WSi₂/Si (001), with interfacial Ca
functional: r²SCAN
γ_int: 1.48 J/m^2

HfMo₂/Si (111)
functional: r²SCAN
γ_int: 0.14 J/m^2